Crystal; Space group; System; Functional; Remark; Result
SbTeSe3; P21/m, No. 11; pressurized to 3 GPa; r2SCAN; doubtful: the cell's symmetry or starting geometry may have kept it from a lower structure; density of states within about 0.2 eV of the Fermi level 0.335 states/eV per atom
PdRu6Sn4; P3m1, No. 156; -; r2SCAN; doubtful; volume 17.0 Å³ per atom
C6H12; P21/c, No. 14; pressurized to 3 GPa; rVV10; -; mean electron effective mass 1.45 electron masses
Ru2IrO6; P-3m1; -; r2SCAN; -; bulk modulus 315 GPa